Calculated properties

1. bare Cu(111), C atom (bonded to 3 H and C; one of 3 alike) of intact adsorbed tBuNHNH2, coverage 1.14 per nm²: PBEsol ΔSCF on r²SCAN+rVV10 geometries (remark: not checked against measurements; the hole is probably overscreened in this small cell) core-level C 1s binding-energy shift (relative to C bonded to 3 H and C in gaseous tBuNHNH2, a mean over 3 such atoms, after adding the adsorbate-free surface's work function) 0.08 eV
2. reaction SiC(CH3)(NCH3)2* → Me-amd* + Si* on Ni/Si-terminated NiSi(010) (axes b < a < c), Me-amd: N,N'-dimethylacetamidinate: harmonic transition-state theory on rev-vdW-DF2 (remark: this method missed its lab check on barriers; the surface itself rearranges; a pose that displaces a surface atom is lower) log10 of the rate constant of the forward reaction in s⁻¹ at 200 °C 10.6, log10 of the rate constant of the forward reaction in s⁻¹ at 300 °C 11.0, log10 of the rate constant of the forward reaction in s⁻¹ at 400 °C 11.4
3. Sc segregated to the Σ3(110) twist grain boundary of bcc Mo, preferred segregation site, areal solute density 1/0.84 nm⁻²: DFT (r2SCAN) shortest Sc–Mo interatomic distance involving the solute 2.78 Å, Bader charge of the Sc solute 1.37 e, Voronoi volume of the Sc solute 16.8 Å³
4. tetragonal (P42/nmc) HfO2 with La on 12.5% of the cation sites and compensating vacancies on 3.12% of the O sites, clamped to the polar phase's (001) plane at +2% biaxial strain, in its own lowest orientation, one quasi-random Hf28La4O62 cell: DFT (r2SCAN) (remark: not checked against measurements; the tetragonal cell is distorted, and is tetragonal only on average) shortest pseudocubic lattice parameter 5.095 Å, bpc (apc ≤ bpc ≤ cpc) 5.209 Å, largest pseudocubic lattice parameter 5.395 Å
5. RuSi (Pm-3m), Ta migration by the vacancy mechanism, on Ru's site, paired with a vacancy of Ru: PBEsol on r²SCAN geometries (remark: the same calculation in r2SCAN missed its lab check; an upper bound) Ea for diffusion at constant cv 3.40 eV
6. a free-standing (001) film of 6 cation layers cut from polar orthorhombic (Pca21) ZrO2, polar axis c, 1×2 cell, with 2 × (OH⁻ added on the positive face and H⁺ added on the negative face), doped with 2 N for O and 1 O vacancy per 53 Å² cell, dopants in the outermost cation layer at the polarization's positive face: r²SCAN+rVV10 (remark: not checked against measurements; includes a lasting rearrangement of the host) mean doping-induced bond-vector change in cation layer 1 from the positive polar face 0.76 Å, mean doping-induced bond-vector change in cation layer 2 from the positive polar face 0.56 Å, mean doping-induced bond-vector change in cation layer 3 from the positive polar face 0.25 Å, mean doping-induced bond-vector change in cation layer 4 from the positive polar face 0.14 Å, mean doping-induced bond-vector change in cation layer 5 from the positive polar face 0.08 Å, mean doping-induced bond-vector change in cation layer 6 from the positive polar face 0.03 Å
7. the reactant complex of the gas-phase ligand exchange BHBr2 + AlH3 → BH2Br + AlH2Br, singlet: PW6B95-D3(BJ)//ωB97X-D3(BJ) (remark: not checked against measurements) enthalpy at 298 K with respect to the infinitely separated reactants -99.4 kJ/mol
8. C-type yttria, H–vacancy complex (H_{i}–V_{O}), charge -1, C1 symmetry, local vibrational mode: the 2nd highest of 3: DFT (r2SCAN) harmonic frequency shift on replacing the defect's hydrogen with deuterium -315.8 cm-1, H/D wavenumber ratio in the harmonic approximation on deuteration of the defect 1.391
9. reconstructed a-InGaZnO4 surface with OH, further modified with 5.2 HF per nm², recoil ejection of F from the surface, F atom 0.69 Å below the topmost atom, with 1 F-Zn bond to the surface, 6.383 eV recoil along the outward surface normal, 1.16 nm² cell, 0 K, single trajectory: r²SCAN molecular dynamics (remark: the fragment may still share charge with the slab where its flight was stopped; a learned potential made the glass) kinetic energy of the fluorine atom's motion normal to the surface at 56.75 fs into the trajectory 2.04 eV, kinetic energy of the fluorine atom's motion normal to the surface at 67.25 fs into the trajectory 1.76 eV, kinetic energy of the fluorine atom's motion normal to the surface at 79.25 fs into the trajectory 1.57 eV
10. gaseous ScOF, name: fluorooxoscandium: binary-encounter-Bethe (BEB) theory on G0W0 levels//ωB97X-D3(BJ) (remark: not checked against measurements) peak electron-impact TICS 7.25 Å², electron energy at the ionization cross section maximum 92 eV
11. a-InGaO (In:Ga = 2:1), O atom (bonded to 3 In and 1 Ga; 2.59 Å from the defect) at interstitial H (charge +1; as a hydroxyl; nearest metals In at 2.5 Å, In at 2.5 Å, In at 2.6 Å, In at 2.9 Å and Ga at 3.0 Å): HSE06 on r²SCAN geometries (remark: such values missed their lab check; a learned potential made the glass) C_Q(¹⁷O) 3.57 MHz
12. amorphous In-Ga-Zn oxide (In:Ga:Zn = 2:1:2), O atom (bonded to 1 In, 1 Ga and 1 Zn; 2.96 Å from the defect) at interstitial H (charge +1; as a hydroxyl; nearest metals Ga at 2.4 Å, Zn at 2.4 Å, Ga at 2.9 Å, Zn at 3.0 Å and In at 3.3 Å): LAK on r²SCAN geometries (remark: such values missed their lab check; a learned potential made the glass) C_Q(¹⁷O) 4.76 MHz
13. rutile TiO2 (P42/mnm), Ru on Ti's site, charge +1, spin 3/2, about D2h symmetry, nucleus: Ti with 6 O at 1.90 to 2.00 Å, 3.01 Å from the atom with the most spin, mean of 2 alike: DD-PBE0 on HSE06 geometries (remark: not checked against measurements) e²qQ/h of ⁴⁷Ti -15.8 MHz
14. amorphous indium gallium zinc oxide with an atomic ratio of In:Ga:Zn = 1:1:2, hydroxyl's O at interstitial H (charge +1): r²SCAN with a full core hole (remark: such values missed their lab check; a learned potential made the glass; some sites include a lasting rearrangement of the glass) O K-edge onset (σ = 0.25 Mb, 1 eV broadening, calibrated to expt. ZnO peak, avg. of 34 sites) 533.48 eV, minimum O K-edge absorption onset over 34 sites (cross-section threshold 0.25 Mb, 1 eV broadening, calibrated to the measured ZnO peak) 532.66 eV, max E_onset of the O K edge (34 sites, σ_abs = 0.25 Mb, broadening 1 eV, aligned to exp. ZnO peak) 534.38 eV, site-to-site variation in the oxygen K-edge onset (1σ, 34 sites) 0.43 eV, mean O K-edge onset energy of the 4 sites coordinated by 1 Ga and 1 Zn (at a cross section of 0.25 Mb, 1 eV broadening, aligned to the experimental ZnO peak) 533.82 eV, mean O K-edge onset energy of the 7 sites coordinated by 2 In and 1 Zn (at a cross section of 0.25 Mb, 1 eV broadening, aligned to the experimental ZnO peak) 533.24 eV
15. wurtzite aluminum nitride (P63mc), Ti–Si complex (Ti_{Al}–Si_{Al}), global-minimum configuration found for each charge state: DD-r²SCAN (remark: not checked against measurements) ε(+/0) − Ev 4.81 eV, linear pressure coefficient of ε(+1/0) − E_VBM 15 meV/GPa, d[EC − ε(+1/0)]/dP 29 meV/GPa
16. non-crystalline HfO2 on top of a single WSe2 monolayer, Hf atom (bonded to 6 O at 1.97 to 2.29 Å; 3.3 Å from the defect's centre; 3.2 Å into the amorphous HfO2 from the interface) at an O vacancy with added F (charge +1; 0.5 Å into the amorphous HfO2 from the interface) in a stack: r²SCAN ΔSCF on HSE06+D3(BJ) geometries (remark: atoms' shifts narrowly missed their lab check; one small model of the interface; includes a wider rearrangement of the stack; atoms move off their sites; the frozen core made Hf's shifts 21% too large in test molecules) defect-induced shift in the Hf 4f binding energy of the same atom 0.05 eV
17. hydroxylated α-Al2O3(0001) surface with 15.3 bridging OH groups per nm², N atom (in C2H7NSi; bonded to 2 C and Si; accepting an H bond from O) of the adsorbed product of the step O-H* + O-SiH(NMe2)2* → (O)2SiH(NMe2)* + HNMe2 (earlier: SiH(NMe2)3 binds at O-H and loses NMe2 as HNMe2), adsorption density 0.73 nm⁻²: r²SCAN on r²SCAN+rVV10 geometries (remark: the product may have lower forms) initial-state Bader charge of N (no core hole) -1.47 e, QTAIM charge of N in the presence of the core hole, including the hole's charge -1.31 e, adsorbate Bader electron gain in the core-hole state (overstates charge transfer) 0.17
18. SiCl4 on Rh(100): detailed balance with unit sticking on r²SCAN+rVV10//rev-vdW-DF2 (remark: the same calculation in rev-vdW-DF2 missed its lab check on binding energies) desorption rate constant at 200 °C, log10(k/s⁻¹) 7.1, desorption rate constant at 300 °C, log10(k/s⁻¹) 8.5, desorption rate constant at 400 °C, log10(k/s⁻¹) 9.4
19. amorphous In-Ga-Zn oxide (In:Ga:Zn = 1:3:6), Zn atom (bonded to 4 O; to 5 O without the defect; 2.68 Å from the defect) at an O vacancy holding two H (charge 0; as two H on metals; the missing O was bonded to 1 Ga and 3 Zn; nearest metals Ga at 1.6 Å, Zn at 2.1 Å, Zn at 2.2 Å, Zn at 2.7 Å and Zn at 3.4 Å): DFT (r2SCAN) (remark: such values missed their lab check; a learned potential made the glass) ⁶⁷Zn quadrupole coupling C_Q (eQV_zz/h) 16.8 MHz, asymmetry parameter of the nuclear quadrupole interaction 0.02
20. Ge(100)(2×1) with two H atoms per dimer (one on each Ge), etch step (*Ge)2(*GeH)Ge(NH2) + H2O(g) → (*Ge)2Ge(NH2)(OH) + *GeH2 (H2O breaking the Ge-Ge dimer bond), computational cell spanning 1.28 nm² in the surface plane: HSE06-D3(BJ)//r²SCAN+rVV10 (remark: its k-points omit Γ, so the gap may be too wide) calculated electronic gap of the starting thin slab model, counting surface states 1.75 eV, E_HOMO (slab, before reaction, vs. vacuum) -4.94 eV, lowest unoccupied orbital energy of the initial slab on the absolute vacuum scale -3.19 eV, calculated E_gap (thin slab, incl. surface states, TS) 1.67 eV, calculated energy gap Eg of the thin slab with its surface states after reaction, before product desorption 1.85 eV
21. β-gallium(III) oxide, O-site Br, threefold-coordinated O site with two octahedral Ga neighbors, charge state +1, free-carrier scattering neglected, defect concentration 1×10²⁰ cm⁻³, directionally averaged: r²SCAN + T-matrix and Boltzmann transport (remark: this method missed its lab check on dopants that give free carriers; the defect's scattering is probably a little low) lattice thermal conductivity at 300 K with a boundary scattering length of 20 nm 5.24 W m⁻¹ K⁻¹, lattice thermal conductivity at 300 K with a boundary scattering length of 100 nm 8.16 W m⁻¹ K⁻¹, lattice thermal conductivity at 300 K with a boundary scattering length of 1000 nm 12.3 W m⁻¹ K⁻¹
22. HfO2(-111) (monoclinic, hydroxylated, 2.3 terminal OH + 2.3 bridging OH + 2.3 H2O per nm²), O atom (bonded to C, and to Hf of the surface) of intact adsorbed Mo(CO)6, adsorption density 0.76 nm⁻²: r²SCAN+rVV10 O-C bond distance 1.15 Å, bond length between adsorbate O and surface Hf 2.58 Å, z coordinate relative to the highest non-hydrogen atom of the slab without adsorbate 0.5 Å
23. inward diffusion of C at the Si/Ti-terminated C54-TiSi2(131) surface, axes a < b < c, 1.4 C atoms/nm², from its most stable site up to 2.15 Å deep to that 2.15 to 4.3 Å deep: r²SCAN+rVV10 + harmonic transition-state theory on rescaled rev-vdW-DF2 geometries and vibrations (remark: not checked against measurements; a host atom moved far off its site) log₁₀(k/s⁻¹) at 200 °C -2.5, log₁₀(k/s⁻¹) at 300 °C 0.2, log₁₀(k/s⁻¹) at 400 °C 2.1
24. Si–Cl bond scission by HF2⁻(aq) in the Si(SiH3)3–Cl cluster representing a halogen-etched Si surface, 3 extra explicit H2O, [etchant] = 1 M, associative pathway: ωB97M-V/SMD//B3LYP-D4 (remark: this method missed its lab check) Gibbs energy of activation at 25 °C taken as the largest increase from the reactants or any preceding minimum 18.1 kJ/mol, log10(k_Eyring/s⁻¹) per bond at 25 °C with 1 mol/L etchant 9.6, log_10 of the second-order transition-state theory rate constant per bond in M⁻¹ s⁻¹ (25 °C, dilute limit) 9.6